V2Ni9Sn (P4/mmm) by r2SCAN -> interband ε2 (3 eV) 16, interband ε2 (5 eV) 6.6